Q: What does DFT (PBE) give for SrLa2O4 (Cmcm)?
A: The calculated band gap is 2.8 eV.